DFT results

At the AM05+U level, YFe2C2 [I4/mmm] shows a V/N of 10.9 Å³ per atom.

According to r2SCAN meta-GGA, orthorhombic La2MgN3 [Immm] has a V/N of 16.1 Å³ per atom.

At the DFT (PBEsol) level, orthorhombic Zr2WRu3Si3 [Amm2] (-3% equibiaxial strain in (001)) shows a V/N of 14.5 Å³ per atom.

According to DFT (PBEsol), CuTlTe2 [I-42d] has a V/N of 30.6 Å³ per atom.

According to r²SCAN+D3(BJ), tetragonal xenon(II) bromide [I4/mmm] has a V/N of 46.9 Å³ per atom.

According to PET-MAD-S 1.6 (machine-learned potential), orthorhombic HfPtGe [Pnma] has a V/N of 16.8 Å³ per atom.

According to HSE06 hybrid DFT, monoclinic Al3SiCP2N [Pm] (Pm chemical order, 62% hetero-pairs) has a V/N of 14.6 Å³ per atom.

According to DFT (PBEsol), triclinic Cu4In2Al2S6TeSe [P1] (at 1 GPa) has a V/N of 20.5 Å³ per atom.

At the r2SCAN meta-GGA level, orthorhombic Zr3PbC [Cmcm] shows a V/N of 19.5 Å³ per atom.

At the r2SCAN meta-GGA level, triclinic Ag2Al2S2TeSe [P1] (P1 chemical order, 58% hetero-pairs) shows a V/N of 24.2 Å³ per atom.

At the DFT (PBEsol) level, cubic IrSb [Fm-3m] shows a V/N of 19.4 Å³ per atom.

According to DFT (PBEsol), tetragonal V6WRu [P4/mmm] has a V/N of 13.2 Å³ per atom.

At the MACE-MPA-0 (machine-learned potential) level, orthorhombic HfCuPb [Pnma] (+2% equibiaxial strain in (100)) (remark: doubtful: it relaxed to a cell whose proportions differ from the given one's by over 8%) shows a V/N of 20.1 Å³ per atom.

At the PET-OMat-S+D3(BJ) (machine-learned potential) level, tetragonal LuAgSe2 [P-421m] shows a V/N of 22.5 Å³ per atom.

At the r2SCAN meta-GGA level, monoclinic HfTiVTa2C5 [Pm] (+0.8% equibiaxial strain in (001)) shows a V/N of 10.9 Å³ per atom.

According to DFT (PBEsol), tetragonal SrCuOF [P4/nmm] has a V/N of 13.3 Å³ per atom.